Computed values

| crystal | space group | system | measured | method | remark | result |
|---|---|---|---|---|---|---|
| GeSn4C | Cm | at 4.5 GPa | - | DFT (PBEsol) | - | density of states N(E) averaged over approximately EF ± 0.2 eV 0.133 states/eV per atom |
| SrLaNi4 | F-43m | - | - | r2SCAN+rVV10 | - | density of states N(E) averaged over approximately EF ± 0.2 eV 0.756 states/eV per atom |
| Sr3ZnO | Pm-3m | - | - | DFT (PBEsol) | - | density of states N(E) averaged over approximately EF ± 0.2 eV 0.963 states/eV per atom; unscreened plasma energy averaged over polarisation directions 2.935 eV; direction-averaged ρλ 20.28 10⁻¹⁶ Ω m²; shear modulus (VRH average) 20.37 GPa; aggregate Young's modulus Y (VRH) 51.49 GPa; C11 53.19 GPa |
| CuAl2-type Ta2Ni | - | +1.5% biaxial strain in the (001) plane | - | DFT (PBEsol) | - | density of states N(E) averaged over approximately EF ± 0.2 eV 0.974 states/eV per atom; E_strained − E_unstrained 9.190 meV/atom; average of the two in-plane principal stresses (tension taken as positive) 6.300 GPa |
| MoRu3 | Pmmn | - | - | DFT (r2SCAN) | - | density of states N(E) averaged over approximately EF ± 0.2 eV 0.940 states/eV per atom; total energy with respect to the P63/mmc structure 18.80 meV/atom |
| Sr2PdCu | R3m | - | - | DFT (r2SCAN) | - | density of states N(E) averaged over approximately EF ± 0.2 eV 0.652 states/eV per atom; average vF 4.925 10⁵ m/s; shear modulus (VRH average) 10.60 GPa; aggregate Young's modulus Y (VRH) 27.94 GPa; C11 62.20 GPa; C12 29.19 GPa |
| Y3Fe2Hg | P4/mmm | - | - | DFT (r2SCAN) | not the ground state; doubtful: it relaxed to a cell whose proportions differ from the given one's by over 8% | density of states N(E) averaged over approximately EF ± 0.2 eV 0.864 states/eV per atom; spin polarization P close to the Fermi level -13.58 %; shear modulus (VRH average) 30.67 GPa; aggregate Young's modulus Y (VRH) 79.49 GPa; C11 93.84 GPa; C12 55.77 GPa |
| MgZnGaAl2 | I4mm | - | - | DFT (PBEsol) | - | density of states N(E) averaged over approximately EF ± 0.2 eV 0.230 states/eV per atom; unscreened plasma energy averaged over polarisation directions 6.755 eV; in-plane Drude plasma frequency 7.654 eV; intraband plasma energy for polarisation parallel to the c axis 4.441 eV; direction-averaged ρλ 12.96 10⁻¹⁶ Ω m²; basal-plane ρλ 10.14 10⁻¹⁶ Ω m² |
| CaLa2Cu | P4/mmm | - | - | DFT-LDA | - | density of states N(E) averaged over approximately EF ± 0.2 eV 1.277 states/eV per atom |
| GeTe2 | P63mc | - | - | DFT (r2SCAN) | doubtful | density of states N(E) averaged over approximately EF ± 0.2 eV 0.586 states/eV per atom |
| NbTi3Sb2P2 | P3m1 | - | - | DFT-LDA | - | density of states N(E) averaged over approximately EF ± 0.2 eV 0.430 states/eV per atom |
| Ir5Pt | Cmmm | - | - | DFT (r2SCAN) | - | density of states N(E) averaged over approximately EF ± 0.2 eV 0.965 states/eV per atom |
| TaRh2 | Cmmm | -0.8% biaxial strain in the (001) plane | - | DFT (PBEsol) | - | density of states N(E) averaged over approximately EF ± 0.2 eV 0.505 states/eV per atom; E_strained − E_unstrained 2.437 meV/atom; average of the two in-plane principal stresses (tension taken as positive) -3.347 GPa |
| In2Al | C2/m | - | - | hybrid DFT (HSE06) | - | density of states N(E) averaged over approximately EF ± 0.2 eV 0.392 states/eV per atom |
| NbHfB2 | Amm2 | - | - | DFT (PBEsol) | - | density of states N(E) averaged over approximately EF ± 0.2 eV 0.350 states/eV per atom; average vF 5.078 10⁵ m/s; unscreened plasma energy averaged over polarisation directions 4.775 eV; direction-averaged ρλ 12.20 10⁻¹⁶ Ω m² |
| L12 Ni3Fe | Pm-3m | -3% uniaxial strain along [110], other dimensions held | unstrained Fe0.25Ni0.75 (Pm-3m): ordered moment 3.1 μB (single crystal, for Fe, 300 K, atomically ordered, neutron scattering) | OFR2 | - | density of states N(E) averaged over approximately EF ± 0.2 eV 0.697 states/eV per atom; average vF 3.213 10⁵ m/s; spin polarization P close to the Fermi level -57.80 %; max. atomic spin moment ms 2.912 μ_B |